First-principles data

Calculations on Ca2ZrTiGe2O10 in P-1 with r2SCAN yield a m<sub>h</sub>* (9° from c*) of 1.6 m0, a m<sub>h</sub>* at 14° from [110] of 3.5 m0 and a m<sub>h</sub>* at 10° from [1−10] of 7.0 m0.
Calculations on C<sub>14</sub>H<sub>14</sub>BrFO in P1 with r²SCAN+rVV10 shifted to the HSE06 gap yield a lowest photon energy with direct absorption coefficient α<sub>dir</sub> ≥ 1 μm⁻¹ of 4.28 eV, a calculated onset–gap separation (E<sub>onset</sub> − E<sub>gap</sub>) of 0.01 eV, a lowest photon energy with direct absorption coefficient α<sub>dir</sub> ≥ 10 μm⁻¹ of 4.29 eV, an α at 589 nm (direct transitions only) of 0.00 per μm and a photovoltaic efficiency limit of a 0.5 μm film from direct optical transitions of 0.0 %.